Calculated properties

We ran HSE06 hybrid DFT on Zr on Si's site next to Zr on Si's site in alpha-quartz SiO2 in P3221 (charge -1, spin 1/2, about C1 symmetry, nucleus: Si with 4 O at 1.58 to 1.63 Å, 5.15 Å from the atom with the most spin) (remark: a lower, rearranged state exists) and found that its net spin on the atom (in its Voronoi cell) is 0.004 electrons, its net s spin on the atom (in its PAW sphere) is 0.001 electrons, its net p spin on the atom (in its PAW sphere) is 0.002 electrons and its net d spin on the atom (in its PAW sphere) is 0.001 electrons.
When a C atom (in a molecule with no bond to the surface; bonded to H, C and S; one of 2 alike) of intact adsorbed thiophene on amorphous HfO2 with 6.7 OH groups/nm² (surface concentration Γ = 0.84 nm⁻²) is calculated with r2SCAN+rVV10 (remark: one small patch, and a learned potential made the glass), the bond length C-H is 1.08 Å, the bond length C-C is 1.37 Å, the bond length C-S is 1.71 Å and the height above the adsorbate-free surface's top heavy atom is -0.8 Å.